Simulation summary

CmSBr (Pmmn)
functional: r²SCAN+rVV10
incompressibility: 25 GPa

In₄Sb₃As (P-43m)
functional: r²SCAN+rVV10
incompressibility: 49 GPa

Sc4GaN5 (I4/m)
functional: DFT (r2SCAN)
incompressibility: 213 GPa

Ga₄Co₂Fe (Cmmm)
functional: DFT (r2SCAN)
incompressibility: 122 GPa

AlCo₂Mn₅ (P4/mmm)
functional: DFT (r2SCAN)
incompressibility: 119 GPa

Fe3Ni24Si5 (Pm-3m)
functional: DFT (r2SCAN)
incompressibility: 228 GPa

InMg₃N₃ (R3m)
functional: DFT (r2SCAN)
incompressibility: 122 GPa

Ra₂SiO₄ (Pnma)
functional: DFT (r2SCAN)
incompressibility: 76 GPa

Ru₂Sc₂Ba₅O₁₃ (Cmcm)
functional: DFT (r2SCAN)
incompressibility: 138 GPa

MoW₂NbTi₁₀N₁₄ (P1)
functional: DFT (r2SCAN)
incompressibility: 304 GPa

BiGeTe3 (R-3)
functional: r²SCAN+rVV10
incompressibility: 24 GPa

Fe₂TbSiC (Cmcm)
functional: DFT (r2SCAN)
incompressibility: 143 GPa

Mn4Al2B4O12Te (I-42m)
functional: r²SCAN+U
incompressibility: 144 GPa

Rh₄FeCuLi₂O₉ (Cm)
functional: r²SCAN+U
incompressibility: 145 GPa

V₂O₅ (C2/m)
functional: r²SCAN+rVV10
incompressibility: 78 GPa
lab value: V2O5 (Pmmn): bulk modulus 50 GPa

MoW₂N₆ (I4₁/amd)
functional: DFT (r2SCAN)
incompressibility: 111 GPa

BaB6O (P4/mmm)
functional: DFT (r2SCAN)
incompressibility: 143 GPa

RhCo₂ (I4/mmm)
functional: DFT (r2SCAN)
incompressibility: 217 GPa

Fe2TiAl (Fm-3m)
functional: DFT (r2SCAN)
incompressibility: 194 GPa

NiCuF₇ (C2/c)
functional: DFT (r2SCAN)
incompressibility: 42 GPa

RhGaFe₂Mn₇Mg₁₁Ge₈O₄₀ (R3m)
functional: r²SCAN+U
incompressibility: 176 GPa

Ti5Mn4 (P-3m1)
functional: DFT (r2SCAN)
incompressibility: 78 GPa

Te3SeO12 (R-3)
functional: r²SCAN+rVV10
incompressibility: 128 GPa

CoAlO3 (R-3)
functional: DFT (r2SCAN)
incompressibility: 263 GPa